Calculated properties

HSE06 run on Ag2CdGeSe4 (I-4) finished: magnetic moment per atom = 0.0 Bohr magnetons per atom
r²SCAN run on CsLiCl2 (C2/c) finished: magnetic moment per atom = 0.0 Bohr magnetons per atom
r²SCAN run on thortveitite-type In2Ge2O7 (C2/m) finished: magnetic moment per atom = 0.0 Bohr magnetons per atom
r²SCAN run on MoSc2 (P4/nmm) (remark: the magnetic order is undecided) finished: magnetic moment per atom = 0.2 Bohr magnetons per atom
r²SCAN run on fcc H2Y finished: magnetic moment per atom = 0.0 Bohr magnetons per atom
r²SCAN run on CuTiZr (I4mm) finished: magnetic moment per atom = 0.0 Bohr magnetons per atom
r²SCAN run on Li3MoO4 (Pmmn) finished: magnetic moment per atom = 0.0 Bohr magnetons per atom
r²SCAN run on GaMgTm (P-62m) (remark: 4f moments left out) finished: magnetic moment per atom = 0.0 Bohr magnetons per atom
r²SCAN run on BiIrO4 (C2/c) finished: magnetic moment per atom = 0.0 Bohr magnetons per atom
r²SCAN+U+rVV10 run on NiTeO3 (Pnma) finished: magnetic moment per atom = 0.0 Bohr magnetons per atom
r²SCAN run on C2SiTi4 (P6_3/mmc) finished: magnetic moment per atom = 0.0 Bohr magnetons per atom
r²SCAN run on CaCu5-type LaNi5 (P6/mmm) finished: magnetic moment per atom = 0.3 Bohr magnetons per atom
r²SCAN run on GeHo3LiS7 (P6_3) (remark: 4f moments left out) finished: magnetic moment per atom = 0.0 Bohr magnetons per atom
PBE0 run on GaO3Sc (P6_3cm) finished: magnetic moment per atom = 0.0 Bohr magnetons per atom
r²SCAN+U+rVV10 run on Co2O10P3 (P-1) finished: magnetic moment per atom = 0.0 Bohr magnetons per atom
r²SCAN run on CaGa2Ni (Cmcm) finished: magnetic moment per atom = 0.0 Bohr magnetons per atom